Calculated properties

[RPBE ΔSCF on r2SCAN+rVV10 geometries] adsorbate-free Co(0001), Cl atom (in Cl3Si; bonded to Si, and to Co of the surface; one of 2 alike) of the adsorbed product of the step SiCl4 → SiCl3* + Cl*, coverage 1.19 per nm² (remark: not checked against measurements; the product may have lower forms): Cl 2p3/2 binding energy shift relative to Cl bonded to Si in gas-phase SiCl4 (work function of the adsorbate-free surface added) = -2.89 eV
[r2SCAN ΔSCF on r2SCAN+rVV10 geometries] hydroxylated (001) face of anatase-phase TiO2 bearing 4.7 terminal OH groups per square nanometer, Cl atom (in Cl3Si; bonded to Si; one of 3 alike) of the adsorbed product of the step O-H* + SiCl4 → O-SiCl3* + HCl, coverage 0.78 per nm² (remark: not checked against measurements; the real surface's full reconstruction is left out; the product may have lower forms): Cl 2p3/2 binding energy minus that of Cl bonded to Si in gaseous SiCl4 = -1.14 eV, ΔBE_initial(Cl 2p3/2) vs. Cl bonded to Si in SiCl4(g) = -0.18 eV, Cl 2p3/2 BE shift due to final-state effects, referenced to Cl bound to Si in SiCl4 vapor = -0.96 eV
[HSE06 ΔSCF on r2SCAN+rVV10 geometries] bare β-Si3N4 (10-10) surface, Cl atom (bonded to Hf; one of 2 alike) of intact adsorbed HfCl4, coverage 0.76 per nm² (remark: not checked against measurements; partly dissociated, with a bond stretched by over 18%; at best metastable, as a reacted form is lower): Cl 2p3/2 binding energy minus that of Cl bonded to Hf in gaseous HfCl4 = -1.03 eV
[PBEsol ΔSCF on r2SCAN+rVV10 geometries] clean C54-TiSi2(001), Cl atom (bonded to Ti of the surface) of reacted SiMeCl3 (split into CH3Cl2Si (on Si and Ti) and Cl (on Ti)), coverage 0.64 per nm² (remark: not checked against measurements; the thin slab distorts; the surface is metastable, as it has a lower form; other products may be lower): core-level Cl 2p3/2 binding-energy shift (relative to Cl bonded to Si in gaseous SiMeCl3, after adding the adsorbate-free surface's work function) = -4.17 eV
[HSE06 ΔSCF on r2SCAN+rVV10 geometries] a-HfO2 (6.7 F/nm²), Cl atom (bonded to Hf; one of 3 alike) of intact adsorbed HfCl4, coverage 0.84 per nm² (remark: not checked against measurements; one small patch, and a learned potential made the glass; the surface is metastable, as it has a lower form; a bond of the surface opens): Cl 2p3/2 binding energy minus that of Cl bonded to Hf in gaseous HfCl4 = -2.04 eV
[HSE06 ΔSCF on r2SCAN+rVV10 geometries] clean bixbyite In2O3(111) surface, Cl atom (in Cl2HSi; bonded to Si; Cl-Si 2.11 Å) of reacted SiHCl3 (split into Cl2HSi (on O) and Cl (on In)), coverage 0.56 per nm² (remark: not checked against measurements; other products may be lower): Cl 2p3/2 binding energy minus that of Cl bonded to Si in gaseous SiHCl3 = -0.83 eV
[PBEsol ΔSCF on r2SCAN+rVV10 geometries] Ir(111) surface with a 1/4 ML (2×2) oxygen overlayer in fcc hollow sites, Cl atom (bonded to P; one of 3 alike) of intact adsorbed PCl3, coverage 0.98 per nm² (remark: not checked against measurements; at best metastable, as a reacted form is lower): Cl 2p3/2 binding energy shift relative to Cl bonded to P in gas-phase PCl3 (work function of the adsorbate-free surface added) = -1.56 eV
[PBEsol ΔSCF on r2SCAN+rVV10 geometries] bare Ru(0001), Cl atom (in Cl3Si; bonded to Si, and to Ru of the surface; one of 2 alike) of the adsorbed product of the step SiCl4 → SiCl3* + Cl*, coverage 0.99 per nm² (remark: not checked against measurements; the product may have lower forms): Cl 2p3/2 binding energy shift relative to Cl bonded to Si in gas-phase SiCl4 (work function of the adsorbate-free surface added) = -2.35 eV
[PBEsol ΔSCF on r2SCAN+rVV10 geometries] bare Mo(110), Cl atom (bonded to 3 Mo of the surface; one of 2 alike) of reacted TaCl5 (split into Cl3Ta (on Mo) and 2 × Cl (on Mo)), coverage 0.89 per nm² (remark: not checked against measurements; other products may be lower): ΔEB(Cl 2p3/2) + Φ(adsorbate-free surface), relative to the average over 5 Cl bonded to Ta in gaseous TaCl5 = -1.72 eV
[r2SCAN ΔSCF on r2SCAN+rVV10 geometries] bare Pd(111), Cl atom (in Cl3Si; bonded to Si; one of 2 alike) of reacted SiCl4 (split into Cl3Si (on Pd) and Cl (on Pd)), coverage 0.95 per nm² (remark: not checked against measurements; other products may be lower): Cl 2p3/2 binding energy shift relative to Cl bonded to Si in gas-phase SiCl4 (work function of the adsorbate-free surface added) = -3.15 eV, Cl 2p3/2 BE shift, initial-state part (adsorbate-free surface WF added, reference: Cl bonded to Si in gas-phase SiCl4) = -0.45 eV, Cl 2p3/2 BE shift due to final-state effects, referenced to Cl bound to Si in SiCl4 vapor (WF of the adsorbate-free surface added to the BE) = -2.70 eV
[HSE06 ΔSCF on r2SCAN+rVV10 geometries] silylated SiO2 (α-cristobalite, (101) face) with 2.4 –OSi(CH₃)₃ and 2.4 residual OH per nm², Cl atom (bonded to Sn; Cl-Sn 2.34 Å) of intact adsorbed SnCl4, coverage 0.61 per nm² (remark: not checked against measurements; one of several forms of this termination): Cl 2p3/2 binding energy minus that of Cl bonded to Sn in gaseous SnCl4 = -2.24 eV
[r2SCAN ΔSCF on r2SCAN+rVV10 geometries] bare Ge(100) in the p(2×2) buckled-dimer reconstruction, Cl atom (in Cl3Si; bonded to Si; one of 3 alike) of the adsorbed product of the step SiCl3* → SiCl2* + Cl* (earlier: Si2Cl6 dissociates at its bond to SiCl3; SiCl3 = trichlorosilyl), coverage 0.78 per nm² (remark: not checked against measurements; the product may have lower forms): Cl 2p3/2 binding energy minus that of Cl bonded to Si in gaseous Si2Cl6 = -2.03 eV, ΔBE_initial(Cl 2p3/2) vs. Cl bonded to Si in Si2Cl6(g) = -0.33 eV, Cl 2p3/2 BE shift due to final-state effects, referenced to Cl bound to Si in Si2Cl6 vapor = -1.70 eV
[HSE06 ΔSCF on r2SCAN+rVV10 geometries] bare β-Ga2O3 (010) surface, Cl atom (bonded to 2 Ga of the surface) of reacted MoO2Cl2 (split into ClMoO2 (on Ga and O) and Cl (on Ga)), coverage 0.73 per nm² (remark: not checked against measurements; the surface is metastable, as it has a lower form; other products may be lower): Cl 2p3/2 binding energy minus that of Cl bonded to Mo in gaseous MoO2Cl2 = -1.26 eV
[r2SCAN ΔSCF on r2SCAN+rVV10 geometries] adsorbate-free Cu(111), Cl atom (in Cl3W; bonded to W; one of 3 alike) of the adsorbed product of the step WCl4* → WCl3* + Cl* (earlier: WCl5 dissociates at its bond to Cl), coverage 1.14 per nm² (remark: not checked against measurements; the product may have lower forms): Cl 2p3/2 binding energy shift relative to Cl bonded to H in gas-phase HCl (work function of the adsorbate-free surface added) = -3.88 eV, Cl 2p3/2 BE shift, initial-state part (adsorbate-free surface WF added, reference: Cl bonded to H in gas-phase HCl) = 0.50 eV, Cl 2p3/2 BE shift due to final-state effects, referenced to Cl bound to H in HCl vapor (WF of the adsorbate-free surface added to the BE) = -4.38 eV
[r2SCAN ΔSCF on r2SCAN+rVV10 geometries] clean wurtzite ZnO(10-10), Cl atom (in Cl2Si; bonded to Si; one of 2 alike) of the adsorbed product of the step SiCl3* → SiCl2* + Cl* (earlier: Si2Cl6 dissociates at its bond to SiCl3; SiCl3 = trichlorosilyl), coverage 0.75 per nm² (remark: not checked against measurements; the product may have lower forms): Cl 2p3/2 binding energy minus that of Cl bonded to Si in gaseous Si2Cl6 = -0.91 eV, ΔBE_initial(Cl 2p3/2) vs. Cl bonded to Si in Si2Cl6(g) = 0.25 eV, Cl 2p3/2 BE shift due to final-state effects, referenced to Cl bound to Si in Si2Cl6 vapor = -1.16 eV
[HSE06 ΔSCF on r2SCAN+rVV10 geometries] hydroxylated m-ZrO2(-111) at a bridging OH coverage of 4.5 nm⁻², Cl atom (bonded to Hf, and to Zr of the surface; accepting an H bond from O; one of 2 alike) of intact adsorbed HfCp2Cl2, coverage 0.75 per nm² (remark: not checked against measurements; partly dissociated, with a bond stretched by over 18%; at best metastable, as a reacted form is lower; a bond of the surface opens): core-level Cl 2p3/2 binding-energy shift (relative to Cl bonded to Hf in gaseous HfCp2Cl2) = -0.71 eV